Calculated properties

| Compound | Space group | System | Method | Remark | ΔEf [eV] |
|---|---|---|---|---|---|
| CGe3Mo5 | P63/mcm | neutral vacancy on the Ge sublattice (V_Ge), 36-atom cell, μi = μi(pure element) | HSE06 hybrid DFT | doubtful: it includes the strain energy of another functional's geometry | 3.00 |